crystal, system, method, remark, ground-state partial charge on O from Bader analysis [e], "Bader atomic charge q(O) in the core-hole final state, hole charge counted [e]"
hydroxylated m-HfO2(-111) slab with 2.3 singly coordinated and 2.3 bridge-bonded OH groups per nm² of surface, "surface O atom (bonded to 3 Hf, and to Ga of the adsorbate; 1.4 Å below the adsorbate-free surface's top heavy atom) beside the adsorbed product of the step O-H* + Ga(NMe2)3 → O-Ga(NMe2)2* + HNMe2, 0.76 nm⁻² coverage", r²SCAN on r²SCAN+rVV10 geometries, the product may have lower forms, -1.36, -0.83